First-principles data

SnGeSi4N8 in I-4 was studied in HSE, where its lattice constant a equals 6.635 Å and its lattice constant c equals 6.741 Å. A neutral missing O atom (VO) in LaYO$_3$ in P$\bar{6}$m2 (cell size N$_{atoms}$ = 30) was studied in DD-RSH-CAM (remark: doubtful: the moment doesn't fit the electron count, so bands are partly filled on this k-mesh), where its theoretical widest gap near the Fermi level equals 2.966 eV, its theoretical gap between filled and empty levels equals 0.000 eV, its net spin moment of the cell equals 1 μB and its largest spin moment on one atom equals 0.028 μB.